Calculated properties

At the harmonic transition-state theory on RPBE//rev-vdW-DF2 level, N2H4* → NH2NH* + H* on Mo(110) precovered with 4.5 N(CH3)2/nm² (surface cell area 1.12 nm²) (remark: the layer rearranges into a higher form than its reference, and a lower one may exist) shows a log10 of the backward rate constant in s⁻¹ (300 °C, per site at unit coverages) of -4.2.

According to harmonic transition-state theory on RPBE//rev-vdW-DF2, SiH3Cl* → SiH3* + Cl* over Si-terminated TaSi2(10-12) in the presence of 3.9 N(CH3)2 per nm² (surface cell area 1.53 nm²) (remark: the surface itself rearranges; the layer rearranges into a higher form than its reference, and a lower one may exist) has a log10 of the backward rate constant in s⁻¹ (300 °C, per site at unit coverages) of -2.6.

At the harmonic transition-state theory on optB88-vdW//rev-vdW-DF2 level, Si3H8* → SiH3SiH2* + SiH3* on Cp-precovered (1.9 nm⁻²) Co/Si-terminated CoSi(100) (surface cell area 1.56 nm²) (remark: the same calculation in rev-vdW-DF2 missed its lab check on clean surfaces' barriers) shows a log10 of the backward rate constant in s⁻¹ (300 °C, per site at unit coverages) of 4.1 and a log10 of the reaction probability per collision from the gas (300 °C, if the layer doesn't block it) of 0.0.